DFT results

Na$_2$Nb$_2$(P$_2$O$_7$)$_3$ (P6$_3$/m, no. 176)
functional: r²SCAN shifted to the HSE06 gap
photon energy hν at the 1 per micron onset of direct absorption: 4.63 eV
theoretical absorption onset energy minus bandgap: 0.29 eV
photon energy hν at the 10 per micron onset of direct absorption: 4.75 eV
α$_{dir}$(589 nm): 0.00 per μm
photovoltaic efficiency limit of a 0.5 μm film from direct optical transitions: 0.0 %

Ag$_2$Hf$_3$OF$_{12}$ (R$\bar{3}$m, no. 166)
functional: r²SCAN shifted to the HSE06 gap
photon energy hν at the 1 per micron onset of direct absorption: 6.33 eV
theoretical absorption onset energy minus bandgap: 1.22 eV
photon energy hν at the 10 per micron onset of direct absorption: 7.83 eV
α$_{dir}$(589 nm): 0.00 per μm
photovoltaic efficiency limit of a 0.5 μm film from direct optical transitions: 0.0 %

Cd$_5$GeBr$_{12}$ (C2/m, no. 12)
functional: r²SCAN+rVV10 shifted to the HSE06 gap
photon energy hν at the 1 per micron onset of direct absorption: 3.64 eV
theoretical absorption onset energy minus bandgap: 0.26 eV
photon energy hν at the 10 per micron onset of direct absorption: 4.30 eV
α$_{dir}$(589 nm): 0.00 per μm
photovoltaic efficiency limit of a 0.5 μm film from direct optical transitions: 0.7 %

Hg$_2$CrF$_8$ (C2/m, no. 12)
functional: r²SCAN+U+rVV10 shifted to the HSE06 gap
photon energy hν at the 1 per micron onset of direct absorption: 2.79 eV
theoretical absorption onset energy minus bandgap: 0.11 eV
photon energy hν at the 10 per micron onset of direct absorption: 4.70 eV
α$_{dir}$(589 nm): 0.00 per μm
photovoltaic efficiency limit of a 0.5 μm film from direct optical transitions: 6.4 %

C$_8$H$_9$NO$_6$ (P$\bar{1}$, no. 2)
functional: r²SCAN+rVV10 shifted to the HSE06 gap
photon energy hν at the 1 per micron onset of direct absorption: 3.88 eV
theoretical absorption onset energy minus bandgap: 0.05 eV
photon energy hν at the 10 per micron onset of direct absorption: 4.17 eV
α$_{dir}$(589 nm): 0.00 per μm
photovoltaic efficiency limit of a 0.5 μm film from direct optical transitions: 0.1 %

C17H13N (C2/c)
functional: r²SCAN+rVV10 shifted to the HSE06 gap
photon energy hν at the 1 per micron onset of direct absorption: 4.15 eV
theoretical absorption onset energy minus bandgap: 0.08 eV
photon energy hν at the 10 per micron onset of direct absorption: 4.22 eV
α$_{dir}$(589 nm): 0.00 per μm
photovoltaic efficiency limit of a 0.5 μm film from direct optical transitions: 0.0 %

Sr-åkermanite (Sr$_2$MgSi$_2$O$_7$)
functional: r²SCAN shifted to the HSE06 gap
photon energy hν at the 1 per micron onset of direct absorption: 6.90 eV
theoretical absorption onset energy minus bandgap: 0.58 eV
photon energy hν at the 10 per micron onset of direct absorption: 7.57 eV
α$_{dir}$(589 nm): 0.00 per μm
photovoltaic efficiency limit of a 0.5 μm film from direct optical transitions: 0.0 %

NaLiCl$_2$ (P4/mmm, no. 123)
functional: r²SCAN shifted to the HSE06 gap
photon energy hν at the 1 per micron onset of direct absorption: 6.95 eV
theoretical absorption onset energy minus bandgap: 0.01 eV
photon energy hν at the 10 per micron onset of direct absorption: 7.55 eV
α$_{dir}$(589 nm): 0.00 per μm
photovoltaic efficiency limit of a 0.5 μm film from direct optical transitions: 0.0 %

CsS$_2$ (I$\bar{4}$2d, no. 122)
functional: r²SCAN+rVV10 shifted to the HSE06 gap
photon energy hν at the 1 per micron onset of direct absorption: 3.14 eV
theoretical absorption onset energy minus bandgap: 0.32 eV
photon energy hν at the 10 per micron onset of direct absorption: 3.75 eV
α$_{dir}$(589 nm): 0.00 per μm
photovoltaic efficiency limit of a 0.5 μm film from direct optical transitions: 3.5 %

PbMgIn$_2$Br$_6$ (R3, no. 146)
functional: r²SCAN shifted to the HSE06 gap + spin-orbit coupling
photon energy hν at the 1 per micron onset of direct absorption: 3.17 eV
theoretical absorption onset energy minus bandgap: 0.15 eV
photon energy hν at the 10 per micron onset of direct absorption: 3.36 eV
α$_{dir}$(589 nm): 0.00 per μm
photovoltaic efficiency limit of a 0.5 μm film from direct optical transitions: 2.7 %

SiC (P6$_3$mc, no. 186)
functional: r²SCAN shifted to the HSE06 gap
photon energy hν at the 1 per micron onset of direct absorption: 4.64 eV
theoretical absorption onset energy minus bandgap: 1.78 eV
photon energy hν at the 10 per micron onset of direct absorption: 5.37 eV
α$_{dir}$(589 nm): 0.00 per μm
photovoltaic efficiency limit of a 0.5 μm film from direct optical transitions: 0.0 %

BaPbBr$_2$F$_2$ (P4mm, no. 99)
functional: r²SCAN shifted to the HSE06 gap + spin-orbit coupling
photon energy hν at the 1 per micron onset of direct absorption: 3.90 eV
theoretical absorption onset energy minus bandgap: 0.10 eV
photon energy hν at the 10 per micron onset of direct absorption: 4.23 eV
α$_{dir}$(589 nm): 0.00 per μm
photovoltaic efficiency limit of a 0.5 μm film from direct optical transitions: 0.1 %

Hf(SeO3)2 (P21/c)
functional: r²SCAN shifted to the HSE06 gap
photon energy hν at the 1 per micron onset of direct absorption: 5.92 eV
theoretical absorption onset energy minus bandgap: 0.23 eV
photon energy hν at the 10 per micron onset of direct absorption: 6.06 eV
α$_{dir}$(589 nm): 0.00 per μm
photovoltaic efficiency limit of a 0.5 μm film from direct optical transitions: 0.0 %

Rb$_3$InO$_3$ (C2/m, no. 12)
functional: r²SCAN shifted to the HSE06 gap
photon energy hν at the 1 per micron onset of direct absorption: 3.54 eV
theoretical absorption onset energy minus bandgap: 0.13 eV
photon energy hν at the 10 per micron onset of direct absorption: 4.16 eV
α$_{dir}$(589 nm): 0.00 per μm
photovoltaic efficiency limit of a 0.5 μm film from direct optical transitions: 1.1 %

C$_{12}$H$_8$Ag$_2$N$_4$ (C2/c, no. 15)
functional: r²SCAN+rVV10 shifted to the HSE06 gap
photon energy hν at the 1 per micron onset of direct absorption: 3.45 eV
theoretical absorption onset energy minus bandgap: 0.15 eV
photon energy hν at the 10 per micron onset of direct absorption: 3.46 eV
α$_{dir}$(589 nm): 0.00 per μm
photovoltaic efficiency limit of a 0.5 μm film from direct optical transitions: 1.4 %

AgMgF$_3$ (Pnma, no. 62)
functional: r²SCAN shifted to the HSE06 gap
photon energy hν at the 1 per micron onset of direct absorption: 5.03 eV
theoretical absorption onset energy minus bandgap: 0.77 eV
photon energy hν at the 10 per micron onset of direct absorption: 6.98 eV
α$_{dir}$(589 nm): 0.00 per μm
photovoltaic efficiency limit of a 0.5 μm film from direct optical transitions: 0.0 %

Ba$_4$SrCl$_{10}$ (I4/m, no. 87)
functional: r²SCAN+rVV10 shifted to the HSE06 gap
photon energy hν at the 1 per micron onset of direct absorption: 7.11 eV
theoretical absorption onset energy minus bandgap: 0.32 eV
photon energy hν at the 10 per micron onset of direct absorption: 7.45 eV
α$_{dir}$(589 nm): 0.00 per μm
photovoltaic efficiency limit of a 0.5 μm film from direct optical transitions: 0.0 %

trigonal CeCsF6Na (P-31c)
functional: r²SCAN shifted to the HSE06 gap
photon energy hν at the 1 per micron onset of direct absorption: 5.74 eV
theoretical absorption onset energy minus bandgap: 0.26 eV
photon energy hν at the 10 per micron onset of direct absorption: 6.00 eV
α$_{dir}$(589 nm): 0.00 per μm
photovoltaic efficiency limit of a 0.5 μm film from direct optical transitions: 0.0 %

K$_2$HgPt(CN)$_6$·2H$_2$O (P2$_1$/c, no. 14)
functional: r²SCAN+rVV10 shifted to the HSE06 gap
photon energy hν at the 1 per micron onset of direct absorption: 3.78 eV
theoretical absorption onset energy minus bandgap: 0.00 eV
photon energy hν at the 10 per micron onset of direct absorption: 4.23 eV
α$_{dir}$(589 nm): 0.00 per μm
photovoltaic efficiency limit of a 0.5 μm film from direct optical transitions: 0.3 %

RaSr3Br8 (I4/mmm)
functional: r²SCAN+rVV10 shifted to the HSE06 gap
photon energy hν at the 1 per micron onset of direct absorption: 5.70 eV
theoretical absorption onset energy minus bandgap: 0.38 eV
photon energy hν at the 10 per micron onset of direct absorption: 6.29 eV
α$_{dir}$(589 nm): 0.00 per μm
photovoltaic efficiency limit of a 0.5 μm film from direct optical transitions: 0.0 %

MnSnCl$_4$ (Pmn2$_1$, no. 31)
functional: r²SCAN+U+rVV10 shifted to the HSE06 gap
photon energy hν at the 1 per micron onset of direct absorption: 4.51 eV
theoretical absorption onset energy minus bandgap: 0.36 eV
photon energy hν at the 10 per micron onset of direct absorption: 4.67 eV
α$_{dir}$(589 nm): 0.00 per μm
photovoltaic efficiency limit of a 0.5 μm film from direct optical transitions: 0.0 %

Sr$_2$CePtO$_6$ (C2/m, no. 12)
functional: r²SCAN shifted to the HSE06 gap
photon energy hν at the 1 per micron onset of direct absorption: 3.53 eV
theoretical absorption onset energy minus bandgap: 0.35 eV
photon energy hν at the 10 per micron onset of direct absorption: 3.64 eV
α$_{dir}$(589 nm): 0.00 per μm
photovoltaic efficiency limit of a 0.5 μm film from direct optical transitions: 1.4 %

C10H6Cl2N2S2 (P-1)
functional: r²SCAN+rVV10 shifted to the HSE06 gap
photon energy hν at the 1 per micron onset of direct absorption: 3.26 eV
theoretical absorption onset energy minus bandgap: 0.08 eV
photon energy hν at the 10 per micron onset of direct absorption: 3.59 eV
α$_{dir}$(589 nm): 0.00 per μm
photovoltaic efficiency limit of a 0.5 μm film from direct optical transitions: 2.4 %

K$_3$Ag$_3$MgBr$_8$ (R$\bar{3}$m, no. 166)
functional: r²SCAN+rVV10 shifted to the HSE06 gap
photon energy hν at the 1 per micron onset of direct absorption: 4.66 eV
theoretical absorption onset energy minus bandgap: 0.80 eV
photon energy hν at the 10 per micron onset of direct absorption: 5.55 eV
α$_{dir}$(589 nm): 0.00 per μm
photovoltaic efficiency limit of a 0.5 μm film from direct optical transitions: 0.0 %

NaAg$_2$ScBr$_6$ (R3, no. 146)
functional: r²SCAN+rVV10 shifted to the HSE06 gap
photon energy hν at the 1 per micron onset of direct absorption: 3.61 eV
theoretical absorption onset energy minus bandgap: 0.04 eV
photon energy hν at the 10 per micron onset of direct absorption: 3.73 eV
α$_{dir}$(589 nm): 0.00 per μm
photovoltaic efficiency limit of a 0.5 μm film from direct optical transitions: 0.8 %

K4AtBr3 (Cmmm)
functional: r²SCAN+rVV10 shifted to the HSE06 gap
photon energy hν at the 1 per micron onset of direct absorption: 4.72 eV
theoretical absorption onset energy minus bandgap: 0.28 eV
photon energy hν at the 10 per micron onset of direct absorption: 5.80 eV
α$_{dir}$(589 nm): 0.00 per μm
photovoltaic efficiency limit of a 0.5 μm film from direct optical transitions: 0.0 %

C$_{16}$H$_9$N$_3$O$_2$ (Cc, no. 9)
functional: r²SCAN+rVV10 shifted to the HSE06 gap
photon energy hν at the 1 per micron onset of direct absorption: 3.00 eV
theoretical absorption onset energy minus bandgap: 0.00 eV
photon energy hν at the 10 per micron onset of direct absorption: 3.35 eV
α$_{dir}$(589 nm): 0.00 per μm
photovoltaic efficiency limit of a 0.5 μm film from direct optical transitions: 4.6 %

C11H16O2 (P21)
functional: r²SCAN+rVV10 shifted to the HSE06 gap
photon energy hν at the 1 per micron onset of direct absorption: 4.85 eV
theoretical absorption onset energy minus bandgap: 0.05 eV
photon energy hν at the 10 per micron onset of direct absorption: 5.76 eV
α$_{dir}$(589 nm): 0.00 per μm
photovoltaic efficiency limit of a 0.5 μm film from direct optical transitions: 0.0 %

BiSbO3 (R-3)
functional: r²SCAN+rVV10 shifted to the HSE06 gap
photon energy hν at the 1 per micron onset of direct absorption: 3.59 eV
theoretical absorption onset energy minus bandgap: 0.49 eV
photon energy hν at the 10 per micron onset of direct absorption: 3.75 eV
α$_{dir}$(589 nm): 0.00 per μm
photovoltaic efficiency limit of a 0.5 μm film from direct optical transitions: 0.8 %

C$_7$H$_4$O$_3$Pb (P2$_1$/c, no. 14)
functional: r²SCAN+rVV10 shifted to the HSE06 gap
photon energy hν at the 1 per micron onset of direct absorption: 3.82 eV
theoretical absorption onset energy minus bandgap: 0.23 eV
photon energy hν at the 10 per micron onset of direct absorption: 4.10 eV
α$_{dir}$(589 nm): 0.00 per μm
photovoltaic efficiency limit of a 0.5 μm film from direct optical transitions: 0.3 %

Cs$_2$Li$_2$TiSe$_4$ (C222, no. 21)
functional: r²SCAN+rVV10 shifted to the HSE06 gap
photon energy hν at the 1 per micron onset of direct absorption: 3.17 eV
theoretical absorption onset energy minus bandgap: 0.32 eV
photon energy hν at the 10 per micron onset of direct absorption: 3.45 eV
α$_{dir}$(589 nm): 0.00 per μm
photovoltaic efficiency limit of a 0.5 μm film from direct optical transitions: 2.9 %

CH$_8$BN (Pnma, no. 62)
functional: r²SCAN+rVV10 shifted to the HSE06 gap
photon energy hν at the 1 per micron onset of direct absorption: 7.84 eV
theoretical absorption onset energy minus bandgap: 0.13 eV
photon energy hν at the 10 per micron onset of direct absorption: 8.50 eV
α$_{dir}$(589 nm): 0.00 per μm
photovoltaic efficiency limit of a 0.5 μm film from direct optical transitions: 0.0 %